Calculated properties

When an In2Se3-oct/molybdenum diselenide heterobilayer is calculated with HSE06 with r2SCAN's spin-orbit shift, the calculated lower sheet's gap is 1.79 eV and the calculated upper sheet's gap is 1.50 eV.
We ran r2SCAN+rVV10 on cubic antiperovskite K3OI(100) deposited on anosovite-type tantalum(V) nitride (110) and found that its work of separation is 2.05 J/m², its shortest distance across is 1.94 Å and its interface dipole is -4.14 eV.